Calculated properties

| formula | symmetry | method | result |
|---|---|---|---|
| Ac2FeSnO6 | P2_1/c, monoclinic | r2SCAN+U | magnitude of the Fe spin magnetic moment with spin-orbit coupling 3.43 μ_B |
| Na4IrO4 | I4/m, tetragonal | r2SCAN meta-GGA | magnitude of the Ir spin magnetic moment with spin-orbit coupling 1.12 μ_B; magnitude of the O spin magnetic moment with spin-orbit coupling 0.27 μ_B |
| Ti5CoSb2 | I4/mcm, tetragonal | r2SCAN meta-GGA | magnitude of the Co spin magnetic moment with spin-orbit coupling 0.88 μ_B; total spin magnetic moment with spin-orbit coupling 2.74 μB per formula unit |
| CuFeI2Cl2 | C2, monoclinic | r2SCAN+U+rVV10 | magnitude of the Fe spin magnetic moment with spin-orbit coupling 3.72 μ_B |